{"formula": "GaIrMnTa", "sg": "F-43m", "xc": "r2SCAN shifted to the HSE06 gap", "direct absorption coefficient at 589 nm [per μm]": 6.9, "ideal solar cell efficiency η (thickness L = 0.5 μm, direct absorption) [%]": 9.2}
{"formula": "ordered FrIn0.5Ga0.5I3", "sg": "Fm-3m", "xc": "r2SCAN+rVV10 shifted to the HSE06 gap", "direct absorption coefficient at 589 nm [per μm]": 9.8, "ideal solar cell efficiency η (thickness L = 0.5 μm, direct absorption) [%]": 5.8}
{"formula": "Cs2I6MgPb", "sg": "Fm-3m", "xc": "r2SCAN shifted to the HSE06 gap+SOC", "direct absorption coefficient at 589 nm [per μm]": 0.00, "ideal solar cell efficiency η (thickness L = 0.5 μm, direct absorption) [%]": 7.5}
{"formula": "ordered FrIn0.5Ga0.5Cl3", "sg": "Fm-3m", "xc": "r2SCAN+rVV10 shifted to the HSE06 gap", "direct absorption coefficient at 589 nm [per μm]": 0.00, "ideal solar cell efficiency η (thickness L = 0.5 μm, direct absorption) [%]": 2.6}
{"formula": "Np3O8Pu", "sg": "Pm-3m", "xc": "r2SCAN shifted to the HSE06 gap", "direct absorption coefficient at 589 nm [per μm]": 0.00, "ideal solar cell efficiency η (thickness L = 0.5 μm, direct absorption) [%]": 16.1}
{"formula": "MgRh2Se4", "sg": "Fd-3m", "xc": "r2SCAN shifted to the HSE06 gap", "direct absorption coefficient at 589 nm [per μm]": 9.8, "ideal solar cell efficiency η (thickness L = 0.5 μm, direct absorption) [%]": 22.7}
{"formula": "Na10Si12Sr", "sg": "I-43m", "xc": "r2SCAN shifted to the HSE06 gap", "direct absorption coefficient at 589 nm [per μm]": 25, "ideal solar cell efficiency η (thickness L = 0.5 μm, direct absorption) [%]": 27.9}
{"formula": "Sr2GaOsO6", "sg": "Fm-3m", "xc": "r2SCAN shifted to the HSE06 gap", "direct absorption coefficient at 589 nm [per μm]": 0.00, "ideal solar cell efficiency η (thickness L = 0.5 μm, direct absorption) [%]": 5.9}